Simulation summary

Within r²SCAN+rVV10, cubic LaNi<sub>2</sub>(111) on top of TaN(11-20) (P-6m2) is found to have a work of separation (WoS) of 3.41 J/m^2, a shortest film–substrate distance of 2.37 angstrom and a contact potential difference Φ(LaNi<sub>2</sub>) − Φ(TaN) of -1.94 eV.
Within r2SCAN, a RhGa/BP(001) Schottky contact is found to have an interfacial energy of 1.03 J/m^2.
Within r²SCAN+rVV10, Fddd Ag2SeO4(111) on P63/mmc CaIn2P2(0001) is found to have a work of separation (WoS) of 1.20 J/m^2, a shortest film–substrate distance of 2.24 angstrom and an interface dipole potential of 0.30 eV.
MgPd on AlN(10-10) was studied in r²SCAN with HSE06 band edges (remark: this method failed its lab check), where its n-type SBH equals 2.33 eV and its p-type SBH equals 3.28 eV.
Within r²SCAN+rVV10, tetragonal W<sub>5</sub>Si<sub>3</sub>(101) on top of monoclinic Nb<sub>2</sub>O<sub>5</sub>(100) (remark: this method failed a lab check: work of separation) is found to have a work of separation (WoS) of 2.12 J/m^2.
Within r²SCAN+rVV10 with HSE06 band edges, fcc Ni(111) deposited on cubic Cs<sub>2</sub>PbCl<sub>6</sub>(111) (remark: this method failed a lab check: a barrier's change between two metals on one substrate) is found to have an n-type SBH of -0.19 eV and a p-type SBH of 2.61 eV.
an Au<sub>5</sub>Sn/6H-SiC(000-1) Schottky contact was studied in r²SCAN with HSE06 band edges (remark: this method failed its lab check), where its n-type SBH equals 0.90 eV and its p-type SBH equals 2.01 eV.
Within r2SCAN, substitutional B on the Si site at the TaSi<sub>2</sub>(10-10)/Si(001) interface (areal density 0.56 × 10¹⁴ cm⁻²) (remark: a nearly equal site gives another shift; an idealized interface; this method failed its lab check) is found to have a ΔΦ<sub>Bn</sub> (doped − undoped) of 0.11 eV.
amorphous Hf0.8Si0.2O1.45N0.36 on SiGe was studied in dielectric-dependent PBE0 (remark: a learned potential made the glass; this method failed its lab check), where its computed electronic band gap of the insulating layer equals 5.290 eV.
a crystalline Nb<sub>3</sub>MoN<sub>4</sub>/amorphous ZrO<sub>2</sub> gate stack was studied in r²SCAN with HSE06 band edges (remark: a learned potential made the glass; doubtful), where its p-type SBH equals 4.203 eV.
Within r2SCAN, a TiGa<sub>3</sub>/AlGaSb<sub>2</sub>(110) Schottky contact is found to have an interfacial energy of 1.06 J/m^2.
P-31c Ti3O(0001) on Fm-3m K2S(111) was studied in r²SCAN+rVV10 (remark: this method failed a lab check: work of separation), where its work of separation (WoS) equals 0.56 J/m^2.